Simulation summary

Within r2SCAN with HSE06 band edges, interstitial Co (Co_i) in TiZrPb2O6 [R3m] (remark: a lower state may be missing; less sure for a partly filled d or f shell; the carriers may be the host's own; a charge may not be stable; the host's gap is unsure) is found to have a (0/-) CTL above the VBM of 3.46 eV and a (0/-) CTL below the CBM of 0.42 eV.

Mg-site C (C_Mg) in CdMg3Te4 [P-43m] (ordered phase of the alloy) was studied in r2SCAN+rVV10 with HSE06 band edges (remark: spin-orbit coupling matters here, and is left out; a charge may not be stable; an unsure finite-size correction; the host's gap may be too narrow), where its (2-/3-) CTL above the VBM equals 2.73 eV and its (2-/3-) CTL below the CBM equals 0.03 eV.

Within dielectric-dependent range-separated hybrid r2SCAN, In on S's site in free-standing monolayer 1T-SnS2 (remark: the same atoms are lower as another defect; such values missed their lab check) is found to have a (+/0) CTL above the VBM of 2.28 eV, a (+/0) CTL below the CBM of 1.30 eV, a (+1/0) transition level referenced to vacuum of -5.74 eV, a (0/-) CTL above the VBM of 2.74 eV, a (0/-) CTL below the CBM of 0.85 eV and a (0/-1) transition level referenced to vacuum of -5.29 eV.

Within HSE, the La–H complex (La_Al–H_i) in α-Al2O3 [R-3c] (lowest-energy structure taken separately for each charge) (remark: not checked against measurements) is found to have a (+/-) CTL above the VBM of 5.65 eV, a pressure coefficient of ε(+1/-1) − EV of 8 meV/GPa and a pressure dependence of the (+1/-1) level depth below EC, d(EC − ET)/dP of 43 meV/GPa.

Within DD-r2SCAN, the Be–Li complex (Be_Ga–Li_Ga) in β-Ga2O3 [C2/m] (lowest-energy structure taken separately for each charge) (remark: not checked against measurements) is found to have a (-/2-) CTL above the VBM of 2.25 eV, a pressure coefficient of ε(-1/-2) − EV of -17 meV/GPa and a pressure dependence of the (-1/-2) level depth below EC, d(EC − ET)/dP of 62 meV/GPa.

The N–Ta complex (N_O–Ta_Hf) in baddeleyite-type HfO2 (at the O site with 4 Hf neighbors (average distance 2.20 Å), spin moment 1 μB in the -1 charge state and 2 μB in the -2 charge state) was studied in DD-r2SCAN (remark: the pair isn't bound at some charges), where its (-/2-) CTL above the VBM equals 5.95 eV and its (-/2-) CTL below the CBM equals 0.63 eV.

The O–O complex (O_i–O_i) in ZnGaInO4 [P2/m] (ordered-cation model, N↑ − N↓ equivalent to 1 μB at q = -1 and 0 μB at q = -2) was studied in HISS (remark: one charge is never the lowest (negative U); the pair isn't bound at some charges; this method missed its lab check), where its (-/2-) CTL above the VBM equals 2.53 eV and its (-/2-) CTL below the CBM equals 1.51 eV.

Within r2SCAN with HSE06 band edges, interstitial W (W_i) in Al2MgO4 spinel (remark: a lower state may be missing; spin-orbit coupling matters here, and is left out; less sure for a partly filled d or f shell; the host's gap may be too narrow) is found to have a (-/2-) CTL above the VBM of 6.86 eV and a (-/2-) CTL below the CBM of 0.32 eV.

Within r2SCAN with HSE06 band edges, Pb-site Bi (Bi_Pb) in orthorhombic ZrPbO3 (at the 4h position with 8 O nearest neighbours, average bond length 2.73 Å) (remark: spin-orbit coupling matters here, and is left out; the carriers may be the host's own; a charge may not be stable; the host's gap is unsure; the carriers probably lie mostly on the host's atoms; this method missed its lab check) is found to have a (3+/+) CTL above the VBM of 0.30 eV and a (3+/+) CTL below the CBM of 3.55 eV.

Within DD-RSH-CAM, Si-site Ta (Ta_Si) in zircon (ZrSiO4) (remark: spin-orbit coupling matters here, and is left out; less sure for a partly filled d or f shell; a charge may not be stable; the carriers may be the host's own; this method missed its lab check) is found to have a (3-/4-) CTL above the VBM of 7.58 eV and a (3-/4-) CTL below the CBM of 0.42 eV.

Within r2SCAN with HSE06 band edges, interstitial N (N_i) in AlGa3P4 [P-43m] (ordered phase of the alloy) (remark: a lower state may be missing) is found to have a (+/0) CTL above the VBM of 0.31 eV, a (+/0) CTL below the CBM of 1.97 eV, a (0/-) CTL above the VBM of 1.27 eV and a (0/-) CTL below the CBM of 1.01 eV.

Within DD-PBE0 on r2SCAN geometries, interstitial Ga in amorphous LaAlO3 (mean over the most stable site of each cell) (remark: not checked against measurements; a learned potential made the glass) is found to have a (3+/+) CTL above the VBM of 3.78 eV.

Interstitial B (B_i) in alpha-quartz SiO2 [P3221] (M_tot = 1 μ_B at q = 0, M_tot = 0 μ_B at q = -1, metastable state at q = -1) was studied in r²SCAN (remark: one charge is never the lowest (negative U); this method missed its lab check), where its (0/-) CTL above the VBM equals 5.12 eV and its (0/-) CTL below the CBM equals 1.48 eV.

Within r2SCAN+rVV10 with HSE06 band edges + a hydrogenic model with r2SCAN's band mass, Te-site P (P_Te) in BiSbTe3 [P2/m] (ordered alloy, 2n site, 1 Sb + 2 Bi nearest neighbours at a mean 3.04 Å) (remark: an unsure finite-size correction; spin-orbit coupling matters here, and is left out; this method missed its lab check) is found to have a (0/-) CTL above the VBM of 0.00 eV and a (0/-) CTL below the CBM of 0.60 eV.

Within HISS, As on N's site next to F on N's site in wurtzite GaN [P63mc] (net spin 1 μB at charge +1 and 0 μB at charge 0) (remark: one charge is never the lowest (negative U); this method missed its lab check) is found to have a (+/0) CTL above the VBM of 2.37 eV and a (+/0) CTL below the CBM of 1.69 eV.

The N self-interstitial (N_i) in AlN (total magnetic moment 1 μB for q = -2 and 0 μB for q = -3) was studied in HSE (remark: one charge is never the lowest (negative U)), where its (2-/3-) CTL above the VBM equals 4.18 eV and its (2-/3-) CTL below the CBM equals 1.41 eV.

C-site vanadium in Si2CN4 [Aea2] was studied in DD-RSH-CAM (remark: less sure for a partly filled d or f shell; a charge may not be stable; this method missed its lab check), where its (0/-) CTL above the VBM equals 4.88 eV, its (0/-) CTL below the CBM equals 2.57 eV, its (-/2-) CTL above the VBM equals 4.95 eV and its (-/2-) CTL below the CBM equals 2.51 eV.

O-site As (As_O) in rutile SnO2 [P42/mnm] was studied in DD-RSH-CAM (remark: an unsure finite-size correction; the carriers may be the host's own; a charge may not be stable; the host's gap may be too wide; this method missed its lab check), where its (7+/5+) CTL above the VBM equals 0.99 eV and its (7+/5+) CTL below the CBM equals 3.15 eV.

Interstitial Zn (Zn_i) in cubic BN was studied in DD-RSH-CAM (remark: a lower state may be missing; the guest may have taken a host atom's site; not converged with the cell's size; this method missed its lab check), where its (2+/0) CTL above the VBM equals 3.08 eV, its (2+/0) CTL below the CBM equals 3.46 eV, its (0/2-) CTL above the VBM equals 5.51 eV and its (0/2-) CTL below the CBM equals 1.03 eV.

N on O's site next to a vacancy of Sc in cubic Sc2O3 [Ia-3] (in its lowest form at each charge) was studied in DD-r2SCAN (remark: its two charges lie on unlike sites or axes; not checked against measurements), where its (4+/2+) CTL above the VBM equals 1.44 eV, its pressure coefficient of ε(+4/+2) − EV equals -22 meV/GPa and its pressure dependence of the (+4/+2) level depth below EC, d(EC − ET)/dP equals 30 meV/GPa.

Within r2SCAN with HSE06 band edges, interstitial Ag (Ag_i) in rutile GeO2 (remark: a lower state may be missing; less sure for a partly filled d or f shell; the host's gap may be too narrow) is found to have a (2+/+) CTL above the VBM of 1.72 eV and a (2+/+) CTL below the CBM of 2.04 eV.

The Be–O complex (Be_Si–O_i) in 4H-SiC (lowest-energy structure taken separately for each charge) was studied in HSE (remark: its two charges lie on unlike sites or axes; not checked against measurements), where its (0/-) CTL above the VBM equals 1.41 eV, its pressure coefficient of ε(0/-1) − EV equals 22 meV/GPa and its pressure dependence of the (0/-1) level depth below EC, d(EC − ET)/dP equals -20 meV/GPa.

Li-site vanadium in ferroelectric NbLiO3 [R3c] was studied in r2SCAN with HSE06 band edges (remark: less sure for a partly filled d or f shell; the host's gap is unsure; this method missed its lab check), where its (4+/3+) CTL above the VBM equals 2.47 eV, its (4+/3+) CTL below the CBM equals 2.56 eV, its (3+/2+) CTL above the VBM equals 2.92 eV, its (3+/2+) CTL below the CBM equals 2.11 eV, its (2+/+) CTL above the VBM equals 3.66 eV and its (2+/+) CTL below the CBM equals 1.37 eV.

Within r2SCAN+rVV10 with HSE06 band edges + a hydrogenic model with r2SCAN's band mass, Bi-site Pb (Pb_Bi) in paraguanajuatite (Bi2Se3) (remark: spin-orbit coupling matters here, and is left out; this method missed its lab check) is found to have a (0/-) CTL above the VBM of 0.00 eV and a (0/-) CTL below the CBM of 0.81 eV.